(201)-oriented Th2Cu2Sn surface (P4/mbm) by r²SCAN → surface energy 1.17 J/m2
(310)-oriented Y3NbO surface (Pm-3m) by r2SCAN+rVV10 → surface energy 1.47 J/m2
(210)-oriented Heusler Co2ZrSn surface (Fm-3m) by r²SCAN → surface energy 2.14 J/m2
CaTi2SnO6 (Pmn21), (210) surface by r²SCAN → surface energy 0.79 J/m2